formula  space group  system  functional  remark  electron affinity [eV]
MnZnCl4  C2/m  sheet, 1 layer  vdW-DF  -  4.41
ordered Hf0.5Ti0.5O2 (010)  P2/c, No. 13  11.2 Å slab  PBE  -  4.44
tetragonal perovskite strontium hafnate (100)  -  8.6 Å slab  PBE  -  1.76
Cs2Se3 (100)  Cmc21, No. 36  12.2 Å slab  PBE0@PBE  -  2.95
ilmenite-type ZnGeO3  R-3  (11-20) surface, 5.0 Å film  r²SCAN  -  4.75
In2Ga2AlP5  R3m  (11-20) surface, 6.0 Å film  r²SCAN  -  4.84
aurivilliusite (Hg2OI)  -  sheet, 2-layer  PBE+D3(BJ)  doubtful: the cells may differ in a second way, such as a distortion that only some of them made, so their differences needn't come from the stated change  4.19
ordered CdS0.8Se0.2 (11-20)  R3m, No. 160  8.3 Å slab  r²SCAN  -  4.13